{"compound": "ordered Ta2.5Nb2.5Mn", "space_group": "Pmmm", "system": "m/n superlattice, m = 1, n = 1", "method": "SevenNet-l3i5 (machine-learned potential)", "heat of formation [eV atom⁻¹]": 0.03}
{"compound": "CoFeMn", "space_group": "Cmme", "system": "m/n superlattice, m = 2, n = 2", "method": "PET-OMat-S (machine-learned potential)", "heat of formation [eV atom⁻¹]": 0.06}